DFT results

- BaCu2Te2 (space group Pnma): r2SCAN+rVV10 formation enthalpy -0.86 eV atom⁻¹
- strontium zinc tungstate (space group P21/c): r2SCAN+rVV10 formation enthalpy -2.77 eV atom⁻¹
- SrSnN2 (space group P4/nmm): DFT-r2SCAN formation enthalpy -0.40 eV atom⁻¹
- double perovskite lanthanum magnesium titanate: DFT-r2SCAN formation enthalpy -3.57 eV atom⁻¹
- CsAlAs2Se5 (space group P1): DFT-r2SCAN formation enthalpy -0.69 eV atom⁻¹
- RbKCuVSe4 (space group C2): r2SCAN+rVV10 formation enthalpy -1.05 eV atom⁻¹
- CuGeAsTe (space group C2/m): r2SCAN+rVV10 formation enthalpy -0.04 eV atom⁻¹
- NH4RbAg2Cd2I8 (space group P222): r2SCAN+rVV10 formation enthalpy -0.65 eV atom⁻¹